We ran HSE06-D3(BJ)//r2SCAN+rVV10 with a CCSD(T) cluster correction on the reaction O-MoCl4* + H2S → O-MoCl3(SH)* + HCl (co-reactant's ligand exchange; following O-H* + MoCl5 → O-MoCl4* + HCl; the grafted Mo is bonded to one O of the surface) on α-cristobalite SiO2(101) surface with a single-silanol density of 4.9 nm⁻² (1.63 nm² surface cell) (remark: r2SCAN+rVV10 missed its lab check on barriers) and found that its activation barrier, largest rise from a minimum to a saddle is 0.76 eV, its saddle-point energy relative to the separated reactants is 0.06 eV and its E_a,rev (largest minimum-to-saddle rise) is 0.54 eV.
When the reaction Ge-H* + SiH2Cl2 → Ge-SiH2Cl* + HCl (ligand exchange on a hydrogen-ended surface) on H-terminated Ge(100)-(2×1) with one H per dimer atom (1.28 nm² surface cell) is calculated with r2SCAN+rVV10 (remark: not checked against measurements), the ΔE‡ (from the adsorbed state) is 1.67 eV, the saddle-point energy relative to the separated reactants is 1.38 eV, the reverse activation barrier measured from the adsorbed final state is 1.10 eV and the ΔE‡_overall, largest rise from any state to a subsequent one, desorption step included is 1.67 eV.